We ran r2SCAN on In substituting for Sn in SnSiO4 (space group P-421m) (1 in 4) (remark: doubtful) and found that its net spin moment of the cell is 0.966 μB.

Measurements on HfSiO4 (amorphous) find a band gap of 6.0 eV. When HfSiO4 (space group F-43m) is calculated with HSE06@PBE, the theoretical band gap is 6.36 eV.